HSE06 gives FePd3 (I4/mmm) a theoretical band gap of 0.0 eV. As measured, FePd3 (Pm-3m) has a band gap of 0 eV (a metal, no gap).

GGA-PBEsol gives NpCo2 (Fd-3m) a formation energy of 0.0 eV per atom.

MGGAC predicts that Ca4As2ClI (R3m) (ordered, space group R3m, 10% unlike pairs) has a density of states within about 0.4 eV of the Fermi level of 0.506 states/eV per atom.

PET-OMAD-S (machine-learned potential) predicts that MgCdTe2 (Amm2) (+3% uniaxial strain along [010], other dimensions held) has an energy relative to the unstrained cell of 2.862 meV/atom and a uniaxial stress, positive in tension of 0.870 GPa.

mBJ predicts that Al7P4Sb3 (R3) has an electron effective mass of 0.36 electron masses.

AM05 gives CrRh6Au (P4/mmm) a magnetic moment of 0.0 μB per atom.

LDA predicts that Lu2S3 (R-3m) has a median energy of the optical transitions of 5.210 eV.

r²SCAN gives HfSiO4 (I41/amd) (ε = +1% along [001], all other strain components zero) (remark: doubtful: two programs disagree under PBEsol) a hole mass (harmonic mean over directions) of 2.212 m_e.

HSE06 gives In4Al3P4As3 (R3m) (at p = 1 GPa) a theoretical band gap of 1.6 eV.

r²SCAN predicts that Cr5Au3 (P4/mmm) (remark: doubtful: it relaxed to a cell whose proportions differ from the given one's by over 8%; without LO-TO splitting) has a highest zone-center phonon of 204 cm⁻¹.

PBEsol+SOC predicts that SrCuTeO6 (P-31c) (remark: doubtful: it includes the strain energy of another functional's geometry) has an energy relative to the P312 order of 2.413 meV/atom.

r²SCAN predicts that ZrTi2MoZn2 (Cmmm) has a density of states within about 0.2 eV of the Fermi level of 0.851 states/eV per atom.